{"formula": "β-silicon nitride", "case": "Pb atom occupying a Si lattice site, defect charge q = 0, n_def = 1 × 10^20 cm^-3, orientation-averaged", "xc": "r2SCAN + T-matrix and Boltzmann transport", "remark": "this method missed its lab check; this method makes the pure crystal's conductivity far too high", "Δ(1/κ) at room temperature [m K/kW]": 14}